{"formula": "Li5InS4", "sg": "Pmmn", "xc": "HSE06", "calculated smallest direct gap [eV]": 4.01}